Crystal	Space group	Functional	Result
PtNi₃Y₂Ge₄	No. 115	r²SCAN	magnetic moment at the Pt site 0.14 Bohr magnetons
NpNi₂Ba₃O₉	No. 164	r2SCAN+U	magnetic moment at the Ni site 1.36 Bohr magnetons; magnetic moment at the Np site 1.05 Bohr magnetons
Rb4VBr6	R-3c	r2SCAN+U+rVV10	magnetic moment at the V site 2.62 Bohr magnetons
AlYSr	No. 63	r²SCAN	magnetic moment at the Sr site 0.06 Bohr magnetons; magnetic moment at the Y site 0.19 Bohr magnetons